formula & symmetry & case & functional & remark & result \\
\hline
monoclinic HfO2 & P21/c & Os on Hf's site, charge 0, spin 1, about C1 symmetry, nucleus: Os with 6 O at 1.94 to 2.17 Å, part of the defect and with the most spin & r2SCAN on HSE06 geometries & transition-metal guests' couplings missed their lab check; the orbital term is left out, and may be large; the isotropic part lacks core polarization; in a test radical the isotropic part was over 25% off the all-electron value & Os-189 anisotropic HFCC b (A∥ = a + 2b) -35.7 MHz \\
transition state for the gas-phase protolysis reaction Pt(CH$_3$)$_2$(CO)$_2$ + CH$_3$OH → Pt(CH$_3$O)(CH$_3$)(CO)$_2$ + CH$_4$ & - & along the singlet reaction coordinate & ωB97X-D3(BJ) & - & H-C distance (forming bond) 1.36 Å; Mayer bond index for the forming H-C bond 0.51 \\
hafnon (HfO$_4$Si) & - & Ni substituting for Hf, most stable geometry for each charge state & DD-r2SCAN & the supercell may bias an open shell's anisotropy; not checked against measurements & dΔE_f/dε for (001) in-plane biaxial strain (positive in tension), q = -2, ε$_F$ = 0 at the VBM 36 meV/%; rate of change of the formation energy with uniaxial-stress tensile strain along [100], q = -2, Fermi energy at the valence band edge, lowest value over orientations 16 meV/%; max ∂E$_{form}$/∂ε for [100] uniaxial stress, tension positive, maximum taken over orientations, charge state q = -2, ε$_F$ = VBM 18 meV/% \\
a-InGaZnO (In:Ga:Zn = 1:1:2) & - & metal with the most spin at an O vacancy holding one H (charge 0; with one electron trapped on metals) & DFT (r2SCAN) & not checked against measurements; a learned potential made the glass; this method's Ga and In couplings were 30 to 70% too small in two measured radicals; the isotropic part lacks core polarization; such forms are almost never the stable ones; most sites may ionize in a larger cell & isotropic part of the ¹¹⁵In hyperfine tensor, mean over 12 sites where that is In 4103 MHz; minimum ¹¹⁵In a$_{iso}$ across the 12 sites where that metal is indium 1971 MHz; highest ¹¹⁵In Fermi contact hyperfine coupling over 12 sites where the metal in question is In 5841 MHz; 1σ spread of ¹¹⁵In A$_{iso}$ over 12 sites where that metal is In 1411 MHz \\
gaseous MoCl5(SMe) & - & name: pentachloro(methanethiolato)molybdenum & binary-encounter-Bethe (BEB) theory on Hartree-Fock orbitals with an ωB97M-V threshold & not checked against measurements; its ionization threshold is unsure; spin-contaminated & Maxwellian EII rate coefficient at kT_e = 2 eV 4e-16 m³/s; Maxwellian EII rate coefficient at kT_e = 3 eV 3.9e-15 m³/s; Maxwellian EII rate coefficient at kT_e = 5 eV 2.9e-14 m³/s; Maxwellian EII rate coefficient at kT_e = 10 eV 1.6e-13 m³/s \\
PH$_3$/diamond(111) with 1 ML of H atop the surface C atoms & - & not dissociated, surface concentration 1.14E14 cm-2 & rev-vdW-DF2//r2SCAN+rVV10 & not checked against measurements & adsorption energy E$_{ads}$ (negative = exothermic) -0.15 eV \\
hydroxylated α-Al2O3(1-102), with 4.1 terminal OH and 4.1 bridging OH per nm² & - & surface Al atom (bonded to 5 O, and to O of the adsorbate; 1.7 Å below the adsorbate-free surface's top heavy atom) beside intact adsorbed MeOH, coverage 0.82 per nm² & PBEsol ΔSCF on r2SCAN+rVV10 geometries & - & binding energy offset of the aluminum 2p3/2 photoemission peak from the substrate's own peak 0.24 eV \\
polar orthorhombic (Pca21) ZrO2 with Ba on 3.12% of the cation sites and W on 3.12% of the cation sites & - & stress-free, one quasi-random Zr30BaWO64 cell & r2SCAN+rVV10 & - & average volume per cation 34.39 Å^3; mean polar shift of the anions from ideal fluorite positions 0.282 Å \\
the aqueous half-reaction [TiF2(OH)3(H2O)]⁻ + e⁻ ⇌ [TiF2(OH)3(H2O)]²⁻ & - & - & PBE0-D3(BJ)/SMD//B3LYP-D4 with no outer waters and a literature proton hydration energy & the same calculation in ωB97M-V/SMD missed its lab check; the method's mean absolute error on like measurements is 0.38 V & standard redox potential (vs. SHE) -1.73 V \\
abstraction Nb(CH$_3$)$_3$Cl$_2$(g) + NH$_2$(g) → Nb(CH$_2$)(CH$_3$)$_2$Cl$_2$(g) + NH$_3$(g) & - & - & transition-state theory with Eckart tunneling on PBE0-D3(BJ)//ωB97X-D3(BJ) & not checked against measurements & log10 rate constant (cm3 molecule-1 s-1, 100 °C, high-P limit) -13.6; log10 rate constant (cm3 molecule-1 s-1, 200 °C, high-P limit) -13.4; log10 rate constant (cm3 molecule-1 s-1, 300 °C, high-P limit) -13.2; log10 rate constant (cm3 molecule-1 s-1, 400 °C, high-P limit) -13.1 \\
β-Si3N4(0001) with 6.0 NH2 and 6.0 NH per nm², after 4.0 exchanges per nm² of NH2 for Cl & - & one impact of a neutral 25 eV Ar atom, incident along the normal, on a line that passes 1.45 Å from Cl 0.3 Å above the top and 1.65 Å from H 0.8 Å below the top, slab at 0 K, at the moment of the greatest force on the projectile & DFT (r2SCAN) & not checked against measurements; one trajectory, not a mean & potential energy change ΔE$_{pot}$ from the resting slab and far-off projectile 9.29 eV \\
H transfer to the surface (SiH$_3$Cl* → SiH$_2$Cl* + H*) on the Si-terminated Mo$_3$Si(110) slab with a preadsorbed I layer of 5.9 atoms nm⁻² & - & surface cell area 1.35 nm² & harmonic transition-state theory on RPBE//rev-vdW-DF2 & the layer rearranges into a higher form than its reference, and a lower one may exist; getting through the layer probably has a higher barrier; the reactant is unbound in this method, so this means little & decadic logarithm of the forward rate coefficient in s⁻¹ at 200 °C -3.8; decadic logarithm of the forward rate coefficient in s⁻¹ at 300 °C -1.2; decadic logarithm of the forward rate coefficient in s⁻¹ at 400 °C 0.6 \\
ZnInGaO4 & R3m & vacancy on O's site, ordered model, (1 Ga + 3 Zn)-coordinated O site, charge +2, no free-carrier scattering, 1e20 defects/cm³ & r2SCAN + T-matrix and Boltzmann transport & this method missed its lab check on dopants that give free carriers; the defect's scattering is probably a little low; the real, disordered material conducts heat much less well; a lower structure may have been missed; this charge state may not be the stable one & mean phonon relaxation rate due to defect scattering at 0.5 THz 0.052 ns⁻¹; mean phonon relaxation rate due to defect scattering at 1 THz 0.83 ns⁻¹; mean phonon relaxation rate due to defect scattering at 1.5 THz 4.8 ns⁻¹; mean phonon relaxation rate due to defect scattering at 2 THz 36 ns⁻¹ \\
B diffusion along the coincidence interface of Rh(111) with N-terminated wurtzite AlN(000-1) & - & coincidence-site match of 4:3 surface cells, θ = 30°, AlN strain -0.1%, -0.1% & DFT (PBEsol) & the same calculation in r2SCAN missed its lab check; an idealized interface & energy of substitutional B above the most favourable B configuration there 0.22 eV; interstitial B energy relative to the most stable B site there 0.00 eV \\
amorphous In-Ga-Zn oxide (In:Ga:Zn = 5:1:6) & - & O atom (neighbours Zn at 1.91 Å (which has 4 O), Zn at 2.06 Å (4 O), Zn at 2.07 Å (4 O), In at 2.14 Å (2 O); 3.1 Å from the defect) at an O vacancy holding one H (charge 0; as H on metal; the missing O was bonded to 2 In and 2 Zn; nearest metals In at 1.6 Å, In at 2.1 Å, Zn at 2.3 Å, Zn at 3.1 Å and Zn at 3.5 Å) & HSE06 on r2SCAN geometries & a learned potential made the glass; it may ionize in a larger cell; this form is never the stable one in HSE06 & N$_s$↑ − N$_s$↓ in the atom's PAW sphere 0.006 electrons; p-projected spin density integrated over the atomic PAW sphere 0.053 electrons \\
single S atom on free-standing monolayer h-BN with a four-atom hole (one N and its three neighbours) whose 6 edge atoms are each terminated by one H & - & at the landing position & r2SCAN+rVV10 & - & calculated Γ-point band gap (74-atom sheet supercell) 3.61 eV \\
HfZrO4 & P21 & interstitial Pt, an ordered alloy & G0W0 from r2SCAN + r2SCAN relaxation energies & a lower state may be missing; spin-orbit coupling matters here, and is left out; less sure for a partly filled d or f shell; a charge may not be stable; the host's gap may be too narrow; the guest may have taken a host atom's site; not converged with the cell's size; not checked against measurements & (3-/2-) level relative to the valence band maximum 5.22 eV; (4-/3-) level relative to the valence band maximum 5.19 eV \\
the reaction N2* → 2 N* on Pt(111) & - & - & rev-vdW-DF2 & this method missed its lab check & reaction barrier measured from the adsorbed reactant 3.10 eV; apparent activation energy relative to the gas-phase reactant 2.79 eV \\
amorphous Ga-Zn oxide (Ga:Zn = 1:1) & - & Zn atom (bonded to 4 O; 3.83 Å from the defect) at an O vacancy holding one H (charge +1; as H on metal; the missing O was bonded to 2 Ga and 1 Zn; nearest metals Ga at 1.8 Å, Zn at 2.0 Å, Ga at 2.8 Å, Ga at 3.5 Å and Ga at 3.6 Å) & HSE06 on r2SCAN geometries & such values missed their lab check; a learned potential made the glass & ⁶⁷Zn NQCC (C_Q) 16.1 MHz \\
ReF6 + AlCl3 → ReClF5 + AlCl2F (gas-phase ligand exchange) & - & - & PBE0-D3(BJ)//ωB97X-D3(BJ) & not checked against measurements; strong spin-orbit coupling is left out & molar reaction enthalpy Δ$_r$H at T = 298 K -16.1 kJ mol⁻¹ \\
1T-PtS$_2$ monolayer, free-standing, with adjacent upper-face and lower-face S vacancies at minimum separation and one Y atom & - & - & r2SCAN+rVV10 & not checked against measurements; the empty opening is metastable; leaving the opening costs more; a lower state that displaces an atom of the sheet isn't counted & through-sheet diffusion barrier from the deepest site 1.55 eV \\
perfect crystal of fluorite CoSi2 & - & stretched perpendicular to the (111) plane at 0 K, zero lateral and shear strain, smallest unit cell, which cannot slip, positive values tensile & DFT (PBEsol) & - & σ$_n$ at ε = 30% 27.9 GPa \\
decomposition of SiH$_3$CH$_3$* to SiH$_2$CH$_3$* + H* over Ni/Si-terminated NiSi(111) in the presence of preadsorbed atomic chlorine (6.9 atoms/nm²) & - & surface cell area 1.16 nm² & harmonic transition-state theory on r2SCAN+rVV10//rev-vdW-DF2 & the same calculation in rev-vdW-DF2 missed its lab check on clean surfaces' barriers; the layer rearranges into a higher form than its reference, and a lower one may exist; the saddle has no imaginary mode on a rigid slab; the surface itself rearranges & log10 of the reverse reaction rate per site in s⁻¹ at unit coverages and 300 °C 9.2 \\
RhCl2 adsorbed on Al/Rh-terminated RhAl(110) precovered with 4.9 I per nm² & - & 1.01 nm² cell & rev-vdW-DF2 & this method missed its lab check on clean surfaces & E$_f$ [reference phases: Rh(s), HCl(g), H$_2$(g)] -0.68 eV; change in adsorption energy relative to the clean surface (positive = weaker binding) 0.96 eV \\